Calculated properties

Compound; Space group; System; Method; Remark; Result
BaSr2CaSe3S; #6; -; PET-OMat-S (machine-learned potential); -; "shear modulus (Hill average) 26.55 GPa; Young's modulus (Hill average) 65.79 GPa; highest zone-centre vibration of the computed cell 213.3 cm⁻¹; energy of mixing from BaSr2CaSe4 and BaSr2CaS4 in the P2/m structure 10.86 meV/atom; Poisson's ratio (Hill average) 0.239; longitudinal speed of sound in a polycrystal 4.305 km/s"
BaSrAl4O8; #162; -; DFT-PBEsol; -; electron effective mass 0.39 m_e
Cs2AuH; #166; -; DFT-PBEsol; -; elastic Debye temperature 98.27 K
Zn6S2Te3Se; #1; -; DFT-HSE06; -; volume 24.7 Å³/atom
La4PAsBiSb; P2/m; -; MACE-MPA-0 (machine-learned potential); -; bulk modulus 55 GPa
Sc4Ga2N; #139; -; DFT-HSE06; without LO-TO splitting; highest zone-center phonon 546 cm-1
MoSi; #198; -; SCAN; -; volume 14.3 Å³/atom
Cd4HgTe5; R3m; -; DFT-r2SCAN; without LO-TO splitting; highest zone-center phonon 157 cm-1
Cd5HgS2Te4; P3m1; -; PET-OMat-S (machine-learned potential); without LO-TO splitting; highest zone-center phonon 265 cm-1
La3LuO6; #156; P = 20 GPa; DFT-PBEsol; -; volume 13.3 Å³/atom
Cu4P; #87; -; MACE-MPA-0 (machine-learned potential); -; lowest optical phonon at the zone centre (negative if imaginary) 84.90 cm⁻¹
Li2LaInO4; #121; -; DFT-PBEsol; doubtful; hole mass (harmonic mean over directions) 2.990 m_e
La2PbSnO6; R-3; -; DFT-PBEsol; -; theoretical smallest direct gap 2.857 eV
BaPtWO6; P312; -; MS1; doubtful; electron effective mass 2.49 m_e
Ga3P2As; I-4m2; -; DFT-r2SCAN; -; volume 21.0 Å³/atom
Sc2NiSb; #38; fixed Sc2NiAs cell; r²SCAN-L; -; "density of states within about 0.2 eV of the Fermi level 0.556 states/eV per atom; mean Fermi velocity 3.054 10⁵ m/s"
HgCd4S2Se3; #160; -; PBEsol+D3; -; theoretical smallest direct gap 0.386 eV
Bi4S4ICl3; #156; -; HSE06+D3(BJ); -; bulk modulus 26 GPa
C38-type MnAlGe; -; +2% strain applied along the [001] axis; DFT-PBEsol; -; lowest optical phonon at the zone centre (negative if imaginary) 123.9 cm⁻¹
LiMgTeI; P3m1; -; PET-OMAD-S (machine-learned potential); -; "elastic constant C44 7.43 GPa; Poisson's ratio (Hill average) 0.315; longitudinal speed of sound in a polycrystal 3.064 km/s; transverse speed of sound in a polycrystal 1.591 km/s; elastic Debye temperature 171.2 K"
Zr2PbGeS6Se2; #8; +1% biaxial strain parallel to (100), zero out-of-plane strain; rVV10; -; "energy relative to the unstrained cell 1.390 meV/atom; mean in-plane stress, positive in tension 0.892 GPa"
RhPt2Zn3; P4/mmm; -; DFT-HSE06; -; theoretical band gap 0.00 eV
HfZrNi4Al2; #187; -; SG4; -; volume 14.2 Å³/atom
Ta3Se2; #139; -; DFT (LDA); -; density of states within about 0.2 eV of the Fermi level 0.483 states/eV per atom